Computed values

- BaIn2As2 in P2/m: r²SCAN r2SCAN phonon thermal conductivity in the a direction at 300 K from Boltzmann transport theory 2.26 W/(m K), r2SCAN lattice thermal conductivity κ_L in the b direction at 300 K from the phonon Boltzmann equation 3.29 W/(m K), lattice contribution to the c-axis thermal conductivity at 300 K from Boltzmann transport theory at the r2SCAN level 2.10 W/(m K), MFP below which phonons contribute 50% of κ_lat at 300 K (r²SCAN, BTE) 37.3 nm, direction-averaged phonon thermal conductivity of the isotopically pure crystal at 300 K from the Boltzmann transport equation with r2SCAN 2.58 W/(m K), four-phonon scattering fraction for heat-carrying modes at 300 K from the Boltzmann transport equation with r2SCAN 6.7 %
- Cu2CoSiO5 in C2/c: r²SCAN+U volume per atom 11 Å³ per atom
- Zn2TiO4 in P4322: derived from the Bethe-Salpeter equation (on r²SCAN's bands, from G0W0's gap), with any spin-orbit correction excitation energy of the lowest optically active exciton, including any spin-orbit correction 4.23 eV
- ScIr3B2 in P6/mmm, wavelength: 633, thickness: 10: PBEsol, for the best-conducting or the mean polarisation (remark: above a zero of ε1 at 0.70 eV that is too damped to count) lowest plasmon energy (best-conducting or mean polarization) 10.62 eV
- NdGaTe2 in R-3m, temperature: 300: Boltzmann equation in r²SCAN+rVV10 mean fractional phonon linewidth ⟨Γ/ω⟩ at T = 300 K from vdW-corrected r²SCAN 4.0 %, wave-like tunneling fraction of the lattice thermal conductivity at 300 K from the Boltzmann transport equation with r2SCAN 7.19 %
- TlAs3O8 in C2/c: HSE electronic part of the relative permittivity (ε_el) 3.12, lowest optical phonon frequency at Γ 14 cm-1, highest zone-centre vibrational frequency including the LO shift 927 cm-1
- wurtzite BeSe in P63mc: a thermal average over PBEsol's bands (fitted to HSE06's, with spin-orbit coupling) m*_h,cond (HSE06 bands) 0.605 m_e
- tavorite LiMn(PO4)(OH), temperature: 300, mass of: Li, mass: 1.0: Boltzmann equation in r²SCAN, with Li's mass set to 1 (remark: without scattering by spins) directionally averaged κ_L at 300 K from the r2SCAN phonon BTE with one element's mass altered 7.40 W/(m K), lattice thermal conductivity along the most conductive direction at 300 K (BTE, r2SCAN, atomic mass of one element changed) 9.29 W/(m K), r2SCAN BTE phonon thermal conductivity κ_ph in the direction of poorest heat conduction at 300 K, with one element assigned a different mass 5.98 W/(m K), r2SCAN-BTE phonon thermal conductivity anisotropy factor (highest/lowest direction) at 300 K after changing the atomic mass of one element 1.55, mean phonon thermal conductivity of the isotopically pure crystal at 300 K from the Boltzmann transport equation in r2SCAN, with the mass of one element altered 7.41 W/(m K), BTE-calculated LTC along the a axis at 300 K using r2SCAN with one element assigned a different mass 7.64 W/(m K)